MgTl2S4 (space group R-3m) by DFT-r2SCAN => mean electron effective mass 0.13 m_e
Mg3PdZn2 (space group P4/mmm, tetragonal) by PET-MAD-S 1.6 (machine-learned potential) => volume 16.7 Å³/atom
Na2HgSe2 (space group I4/mmm, tetragonal), -1.6% equibiaxial strain in (001) by evGW0@PBEsol => calculated band gap 2.61 eV
Fe2Co3Mn (space group P4mm, tetragonal) by SevenNet-0 (machine-learned potential) => elastic constant C44 159.8 GPa, Poisson's ratio (Hill average) 0.252, longitudinal speed of sound in a polycrystal 5.753 km/s, transverse speed of sound in a polycrystal 3.315 km/s, elastic Debye temperature 497.2 K
CsScCdF6 (space group P312, trigonal) by GW (G0W0@r2SCAN) => calculated band gap 8.90 eV
MgPt2Ga (space group P4/mmm) by DFT-PBEsol => elastic constant C13 135.4 GPa, elastic constant C33 231.7 GPa, elastic constant C44 73.10 GPa, Poisson's ratio (Hill average) 0.319, longitudinal speed of sound in a polycrystal 4.422 km/s, transverse speed of sound in a polycrystal 2.279 km/s
TiN (space group P-6m2) by DFT-r2SCAN => formation energy -1.64 eV/atom; vs lab value: TiN (NaCl type, Fm-3m): formation enthalpy = -336 kJ/mol (298 K)
cesium dibromoiodate(I) (CsIBr2) (space group R-3m, rhombohedral) by HSEsol => lowest optical phonon at the zone centre (negative if imaginary) 36.66 cm⁻¹
K2Mg3GeP4 (space group C222) by EV93 => mean electronic relative permittivity 5.856, long-wavelength refractive index (mean over directions) 2.420
Co2PdPt5 (space group I4/mmm, tetragonal), uniaxial strain ∥ [001]: +2.4% by AM05 => density of states within about 0.2 eV of the Fermi level 1.496 states/eV per atom, spin polarisation near the Fermi level -50.05 %, largest spin moment on one atom 1.981 μB
Hf4ZrS6Se4 (space group P3m1) by BEEF-vdW => volume 25.6 Å³/atom
LaYTa2O8 (space group P2, monoclinic), -1.2% equibiaxial strain in (001) by DFT-r2SCAN => lattice constant a 5.150 Å, lattice constant b 5.536 Å, lattice constant c 5.447 Å, density 7.723 g/cm³, mean distance to the nearest neighbour 1.985 Å, shortest distance from Ta to its first shell of neighbours 1.858 Å
HP1-silicon(IV) sulfide, at 2 gigapascals by HSE06+D3 => lowest optical phonon at the zone centre (negative if imaginary) 87.64 cm⁻¹
SnCdS2 (space group P4/mmm, tetragonal) by mBEEF => density of states within about 0.2 eV of the Fermi level 0.147 states/eV per atom
ScHfRuCu (space group F-43m, cubic) by WC => density of states within about 0.2 eV of the Fermi level 0.616 states/eV per atom, mean Fermi velocity 4.376 10⁵ m/s
KRbAuBr3Cl (space group Pm, monoclinic) by DFT-PBEsol => longitudinal speed of sound in a polycrystal 2.238 km/s, transverse speed of sound in a polycrystal 1.261 km/s, elastic Debye temperature 129.4 K
Sc2AlN3 (space group Immm, orthorhombic), uniaxial strain ∥ [010]: +2.4% by DFT-r2SCAN => calculated smallest direct gap 2.109 eV
Ca2SnF8 (space group C2/m, monoclinic), constrained to the Sr2SnF8 lattice by DFT-PBEsol => calculated smallest direct gap 4.524 eV
RhSn2 (space group I4/mcm, tetragonal), +3% equibiaxial strain in (110) by MACE-MPA-0 (machine-learned potential) => lowest optical phonon at the zone centre (negative if imaginary) 73.26 cm⁻¹
KNaLiAs (space group R3m, rhombohedral), constrained to the KNaLiP lattice by DFT-HSE06 => calculated smallest direct gap 0.539 eV
Sr2Fe2OSe2F2 (space group I4/mmm, tetragonal), at 12 gigapascals by DFT-HSE06 (remark: doubtful) => calculated band gap 1.08 eV
Pt4Zn6LiAu (space group I4/mmm, tetragonal) by DFT-PBEsol => lowest optical phonon at the zone centre (negative if imaginary) 61.45 cm⁻¹
Zr3Cd3Cu2 (space group P-62m, hexagonal), constrained to the Zr3Au3Cu2 lattice by DFT-PBEsol => mean distance to the nearest neighbour 2.684 Å, mean distance from the Cd site to its 10 nearest neighbours 2.891 Å
Ru4Zn2GaGe (space group P4/mmm, tetragonal) by DFT-PBEsol => bulk modulus 227 GPa